Simulation summary

When Hf-substitutional Ni in freestanding ML 1T-HfS₂ is calculated with HSE06 hybrid DFT (remark: such values missed their lab check), the transition level above valence band (-1/-2) is 1.25 eV, the transition level below conduction band (-1/-2) is 0.93 eV and the transition level relative to the vacuum level (-1/-2) is -5.81 eV.